DFT (r2SCAN) predicts that monoclinic Sc$_{4}$Pd$_{3}$Zn$_{2}$ [C2/m, No. 12] has an elastic constant (C46) of -0.8 GPa.
r²SCAN+rVV10 predicts that orthorhombic FrAuUTe$_{3}$ [Cmcm, No. 63] has a mean Bader basin volume (Fr) of 42.3 Å³, a mean Bader basin volume (Au) of 26.3 Å³, a mean Bader basin volume (U) of 22.3 Å³ and a mean Bader basin volume (Te) of 41.7 Å³.